Calculated properties

Formula	Space group	Case	Method	Quadrupole coupling eQVzz/h of ¹⁴N [MHz]	Net spin on the atom (in its Voronoi cell) [electrons]
2H-AlN	-	Li-on-Al substitution paired with a Ge-on-Al substitution, charge 0, spin 1/2, about Cs symmetry, nucleus: N with 4 Al at 1.89 to 1.91 Å, 2.88 Å from the atom with the most spin, mean of 2 alike	r2SCAN on HSE06 geometries	0.20	0.047
wurtzite GaN	No. 186	O-on-N substitution paired with a Li-on-Ga substitution, charge +1, spin 1, about C1 symmetry, nucleus: N with 3 Ga at 1.95 Å and 1 Li at 2.31 Å, with the most spin, mean of 2 alike	r2SCAN on HSE06 geometries	3.18	0.635